[r2SCAN+rVV10 shifted to the HSE06 gap] C11H23Cl2NSi2Ti (P-1): real part of the refractive index at 589 nm with the electric field 45° off the a axis = 1.76, real part of the refractive index at 589 nm with the electric field 48° off the a axis = 1.77, n at 589 nm along the indicatrix axis 32° from the crystallographic c axis = 1.81
[r2SCAN] EuCuP2O7 (P-1): ΔEf = -2.5 eV/atom
[r2SCAN] orthorhombic InCdRbF6 (Imma, no. 74): In-site Vzz = 5.85 ×10²¹ V/m², EFG asymmetry parameter η at the In site = 0.55, size of the In NMR quadrupolar coupling CQ = 109 MHz, position of the highest-frequency peak in the indium NQR spectrum = 17.8 MHz
[r2SCAN] tetragonal AlGa4RhY (P4/mmm, no. 123): avg. Im ε_inter for λ from 800 to 2500 nm = 29
[r2SCAN+rVV10] CaSnI4 (C2/m): elastic modulus c44 = 12.4 GPa, elastic modulus c55 = 9.3 GPa, elastic modulus c66 = 4.7 GPa, elastic modulus c15 = -3.2 GPa, elastic modulus c25 = 1.0 GPa, elastic modulus c35 = -4.0 GPa
[r2SCAN] tetragonal IrLaSiN (P4/nmm, no. 129): ε1 at 633 nm = 6.6, ε2 at 633 nm = 6.6
[r2SCAN] tetragonal SnAlGa6 (P4/mmm, no. 123): N(EF) including spin-orbit coupling = 0.37 per eV per atom
[r2SCAN+U] monoclinic Pu2CdK3O9 (Cm, no. 8): computed bandgap = 1.0 eV
[r2SCAN] hexagonal PtZn3Sm4Ba4O15 (P63mc, no. 186): m* of holes parallel to the (001) plane = 15 mₑ, c-axis hole mass mh,c = 8.7 mₑ
[r2SCAN] trigonal LiCmCu2P2 (P-3m1, no. 164): Cm local moment mCm = 6.74 μB, P atomic magnetic moment μ(P) = -0.03 μB
[r2SCAN] tetragonal InZn2Y5 (I4/mcm, no. 140): net magnetization = 0.1 μ_B/atom
[r2SCAN] triclinic Al11Fe4 (P-1, no. 2): ΔEf = -0.2 eV/atom
[r2SCAN] monoclinic NaK5H6 (C2/m, no. 12): nearest-neighbour bond length d(Na–H) = 2.58 Å, nearest-neighbour bond length d(K–H) = 2.74 Å
[r2SCAN] tetragonal Ga3Zn4MgLa2 (P-4m2, no. 115): modulus of elasticity in shear = 49.3 GPa, Young's modulus E = 121 GPa, Poisson's ratio ν = 0.22, theoretical density = 6.37 g cm⁻³, bulk modulus of elasticity = 72.5 GPa, elastic anisotropy (universal index) = 0.22
[r2SCAN] orthorhombic PtLa4Si3 (Pmm2, no. 25): ΔEf = -0.9 eV/atom
[r2SCAN+rVV10] monoclinic HfIn2Se3 (P21/m, no. 11): nearest-neighbour bond length d(Hf–Se) = 2.61 Å, nearest-neighbour bond length d(In–Se) = 2.87 Å